First-principles data

compound	space group	theory	reflectance (450 nm) [%]	reflectance (550 nm) [%]	reflectance (633 nm) [%]	reflectance (650 nm) [%]
intermetallic WRh3Pt	P-1	r²SCAN	68	70	70	70